NaLaHfSnO<sub>6</sub> (space group No. 146)
functional: HSE06
remark: doubtful: it includes the strain energy of another functional's geometry
energy of mixing ΔE<sub>mix</sub> (reference states: NaLaSn<sub>2</sub>O<sub>6</sub> and NaLaHf<sub>2</sub>O<sub>6</sub>, both in space group R3): -10.54 meV atom⁻¹